Simulation summary

Formula, Symmetry, Case, Method, Remark, Conduction-band effective mass [m0]
Si6GeC5, P31m, +3% uniaxial strain along [11-20], PBE, -, 0.32
ordered ZnS0.5Te0.5, P-4m2, -0.75% biaxial strain in the (110) plane, GLLB-SC, -, 0.14
SrCaTi2O6, I-42m, -, vdW-DF2, doubtful, 0.85
ordered Mg0.25Zn0.75O, P3m1, -1% biaxial strain in the (11-20) plane, PBEsol, -, 0.20
Na2BiSbO6, R3, +2% biaxial strain in the (0001) plane, PBE, -, 0.41
ScGaB2N4, P-42m, -, PBE, -, 1.09
Rb2Ge2Br3I3, Cm, -, PBEsol, -, 0.10
Pb2TiZrO6, P4/mmm, -, PBEsol, doubtful, 0.75